With r²SCAN on HSE06 geometries, we obtain for N on O's site next to Ta on Hf's site in monoclinic HfO2 (P21/c) (charge -1, spin 1/2, on the O site with 4 Hf at a mean 2.20 Å, about C1 symmetry, nucleus: Hf with 7 O at 2.05 to 2.24 Å, 3.44 Å from the atom with the most spin) (remark: hardly checked against measurements for such a metal; the isotropic part lacks core polarization) a ¹⁷⁷Hf Fermi contact hyperfine interaction of 19.0 MHz and a dipolar ¹⁷⁷Hf hyperfine coupling constant T (A∥ = a_iso + 2T) of -0.43 MHz.